Simulation summary

## Sb2SeCl [R-3m], temperature: 900
scattering in proportion to the density of states in r2SCAN with spin-orbit coupling results
thermoelectric power of the undoped compound at 900 K, with relaxation time inversely proportional to the density of states: -79 uV/K